Computed values

Mg10AlAs (Amm2) was studied in PBE (remark: doubtful: it includes the strain energy of another functional's geometry), where its formation enthalpy equals -0.03 eV atom⁻¹. Fe9 Pd2 Pt1 (Cmmm) was studied in PBEsol, where its formation enthalpy equals 0.05 eV atom⁻¹. Ge2BiGaTe5 (P3m1) was studied in LDA, where its formation enthalpy equals -0.14 eV atom⁻¹. Within r²SCAN+rVV10, Ge1 Ni3 Pd3 Si2 (Pm) (remark: doubtful: it includes the strain energy of another functional's geometry) is found to have a formation enthalpy of -0.53 eV atom⁻¹. Within revPBE, ordered Ba0.5Sr0.5Mg2Sb2 (P-3m1) (remark: doubtful: it includes the strain energy of another functional's geometry) is found to have a formation enthalpy of -0.77 eV atom⁻¹. Ge1 Hf3 Zr4 (Pmm2) was studied in r²SCAN+rVV10 (remark: doubtful: it includes the strain energy of another functional's geometry), where its formation enthalpy equals -0.10 eV atom⁻¹. Within r2SCAN, Al3 Cu1 (Pm-3m) is found to have a formation enthalpy of -0.03 eV atom⁻¹. Within PET-OMAD-S (machine-learned potential), Nb2Mo (P-3m1) is found to have a formation enthalpy of -0.06 eV atom⁻¹.